Calculated properties

Calculations on an adlayer of TaCp on Al-terminated Al3Ta(110) (surface cell area 1.86 nm²) with optB88-vdW//rev-vdW-DF2 (remark: not checked against measurements) yield a ΔEf per adsorbate at 0.5 nm^-2 vs. Ta(s), CH4(g), H2(g), mean of 4.95 eV, a ΔEf per adsorbate at 1.1 nm^-2 vs. Ta(s), CH4(g), H2(g), mean of 4.56 eV, a ΔEf per adsorbate at 2.7 nm^-2 vs. Ta(s), CH4(g), H2(g), mean of 4.72 eV and a ΔEf per adsorbate at 4.3 nm^-2 vs. Ta(s), CH4(g), H2(g), mean of 5.15 eV.